{"formula": "GaSnO4B", "sg": "Pmn21, orthorhombic", "xc": "r²SCAN+rVV10", "magnetization M [Bohr magnetons per atom]": 0.0}
{"formula": "In2BaTl2I6", "sg": "I4/mmm, tetragonal", "xc": "r²SCAN+rVV10", "magnetization M [Bohr magnetons per atom]": 0.0}
{"formula": "Nb2ScHoC4", "sg": "Imma, orthorhombic", "xc": "DFT-r2SCAN", "remark": "4f moments left out", "magnetization M [Bohr magnetons per atom]": 0.0}
{"formula": "Mg2ScY", "sg": "Fm-3m, cubic", "xc": "DFT-r2SCAN", "magnetization M [Bohr magnetons per atom]": 0.0}
{"formula": "Bi3Te2Cl10", "sg": "P-1, triclinic", "xc": "r²SCAN+rVV10", "magnetization M [Bohr magnetons per atom]": 0.0}
{"formula": "ScAuS2", "sg": "R-3m, rhombohedral", "xc": "r²SCAN+rVV10", "magnetization M [Bohr magnetons per atom]": 0.0}
{"formula": "PtLi2H6", "sg": "Fm-3m, cubic", "xc": "DFT-r2SCAN", "magnetization M [Bohr magnetons per atom]": 0.0}
{"formula": "ZnCu3Mg2", "sg": "R-3m, rhombohedral", "xc": "DFT-PBE", "magnetization M [Bohr magnetons per atom]": 0.0}
{"formula": "YHS", "sg": "P-6m2, hexagonal", "xc": "r²SCAN+D4", "magnetization M [Bohr magnetons per atom]": 0.0}
{"formula": "TaLiOF4", "sg": "Cc, monoclinic", "xc": "DFT-r2SCAN", "magnetization M [Bohr magnetons per atom]": 0.0}
{"formula": "Lu2SnTe4", "sg": "Fd-3m", "xc": "r²SCAN+rVV10", "magnetization M [Bohr magnetons per atom]": 0.0}
{"formula": "GeF3", "sg": "R-3", "xc": "DFT-r2SCAN", "magnetization M [Bohr magnetons per atom]": 0.0}
{"formula": "Cs3Sc2Cl9", "sg": "R-3c", "xc": "r²SCAN+rVV10", "magnetization M [Bohr magnetons per atom]": 0.0}
{"formula": "Sb3S4Cl", "sg": "C2/m, monoclinic", "xc": "r²SCAN+rVV10", "magnetization M [Bohr magnetons per atom]": 0.0}
{"formula": "LiLuMgN2", "sg": "P3m1", "xc": "DFT-r2SCAN", "magnetization M [Bohr magnetons per atom]": 0.0}
{"formula": "La3Zn", "sg": "Pm-3m", "xc": "r²SCANh", "magnetization M [Bohr magnetons per atom]": 0.0}
{"formula": "Sn4P3S", "sg": "Pm-3m, cubic", "xc": "DFT-r2SCAN", "magnetization M [Bohr magnetons per atom]": 0.0}
{"formula": "TaHg2OF5", "sg": "P-1, triclinic", "xc": "r²SCAN+D4", "magnetization M [Bohr magnetons per atom]": 0.0}
{"formula": "Ba2ThS3", "sg": "P-3m1", "xc": "DFT-PBEsol", "magnetization M [Bohr magnetons per atom]": 0.0}
{"formula": "FeOCl-type TiNI", "xc": "DFT-r2SCAN", "magnetization M [Bohr magnetons per atom]": 0.0}
{"formula": "PtP3", "sg": "Im-3, cubic", "xc": "DFT-r2SCAN", "magnetization M [Bohr magnetons per atom]": 0.0}
{"formula": "Sb", "sg": "Im-3m, cubic", "xc": "r²SCAN+rVV10", "magnetization M [Bohr magnetons per atom]": 0.0}
{"formula": "SnLi2TeO6", "sg": "R3, rhombohedral", "xc": "DFT-HSE06", "magnetization M [Bohr magnetons per atom]": 0.0}
{"formula": "ReVO6", "sg": "C2, monoclinic", "xc": "DFT-HSE06", "magnetization M [Bohr magnetons per atom]": 0.0}